- gas-phase reaction SbH2(NMe2) → SbH3 + MeN=CH2: ωB97M(2)//PBE0-D3(BJ) (remark: not checked against measurements) ΔH(298 K) of reaction 74.2 kJ/mol
- (0001)-oriented β-Si₃N₄ capped with Cl and NH at respective areal densities of 6.0 and 6.0 per nm², etch step (*N)2(*NH)SiCl + H2O(g) → (*N)2(*NH)Si(OH) + HCl(g) (H2O replacing Cl), 1.50 nm² supercell: transition-state theory on RPBE//r2SCAN+rVV10 (remark: r2SCAN+rVV10 missed its lab check on barriers) log10 of the elementary-step rate per free surface site in s⁻¹ from the gas at p = 1 Torr and T = 25 °C -30.4, log10 of the elementary-step rate per free surface site in s⁻¹ from the gas at p = 1 Torr and T = 250 °C -16.7, log10 of the elementary-step rate per free surface site in s⁻¹ from the gas at p = 1 Torr and T = 600 °C -9.2
- anatase TiO2 with 1 Al for Ti and 1 Sb for Ti in 8 formula units, lowest arrangement found, stress-free, space group P-42m: r2SCAN+rVV10 (remark: not checked against measurements) ECN of Al 6, max. Al displacement from ideal site 0.00 angstrom, mean Sb–X distance (X = bonded atom) 1.972 angstrom, shortest Sb–ligand distance 1.965 angstrom, ECN of Sb 6, max. Sb displacement from ideal site 0.00 angstrom
- P42/nmc-phase Hf₀.₅Zr₀.₅O₂ (tetragonal), in-plane cell vectors of the polar phase's (111) plane scaled by -3% biaxial strain, own orientation of lowest energy, one special quasi-random Hf₁₆Zr₁₆O₆₄ cell: r²SCAN (remark: not checked against measurements; the tetragonal cell is distorted, and is tetragonal only on average) shortest lattice parameter of the pseudocubic cell 5.145 angstrom, intermediate pseudocubic lattice constant 5.160 angstrom, pseudocubic long-axis length 5.409 angstrom